Simulation summary

## Ca2AlRuO6 [C2/m]
r²SCAN and HSE06 results
highest polar longitudinal frequency: 820 cm-1

## LaGaOSe2 [Pca21]
r2SCAN results
rms displacement along one axis at 0 K (La): 0.034 Å
rms displacement along one axis at 0 K (Ga): 0.044 Å
rms displacement along one axis at 0 K (O): 0.059 Å
rms displacement along one axis at 0 K (Se): 0.044 Å